Simulation summary

crystal  symmetry  method  mean electron mass [m_e]
Hg2SnSiP4  No. 82  r2SCAN meta-GGA  0.08
PbMnPtO6  P-31c  r2SCAN meta-GGA  0.41
Sr2ZnTe2F2  No. 115  r2SCAN meta-GGA  0.28
PbMgO3 (lead magnesium oxide)  No. 161  r2SCAN meta-GGA  0.32
ordered In2Se0.5S2.5  No. 59  r²SCAN+rVV10  0.15
NaLi2I2Br  Cmc21  r²SCAN+rVV10  0.38
C16H20Br4CdN6O8  No. 2  r²SCAN+rVV10  2.10
Hf2N2S  No. 71  r2SCAN meta-GGA  0.57